Computed values

RhRuGeAs3 in Pm was studied in DFT (r2SCAN), where its mean atomic volume equals 16.9 Å^3/atom.
Within hybrid DFT (HSE06), MgInBr3 in Pnma is found to have a calculated bandgap energy of 2.82 eV.
Within r2SCAN+rVV10, Sr2InO3Cl in P4/nmm is found to have a formation energy of -2.64 eV per atom.
Within HSE (32% exact exchange), the Ge dopant in Al39Ga9N48 is found to have an energy of formation from the unstrained binaries of 6 meV per cation.
Si: silicon with 1 As and 1 B added, and 1 Si removed, in charge state +1, structure aae792 was studied in PBEsol, where its energy difference ΔE with respect to the starting configuration equals -0.56 eV.
Within hybrid DFT (HSE06), FeOCl-type zirconium nitride bromide is found to have a calculated bandgap energy of 2.88 eV.
Within r2SCAN+rVV10, averaged at 300 K, Ga2BeI4 in P21 is found to have an average effective mass of holes of 1.34 m_0.
Within r2SCAN+rVV10, NbGeSb(001) surface in P4/nmm is found to have a γ_surf of 1.19 J/m².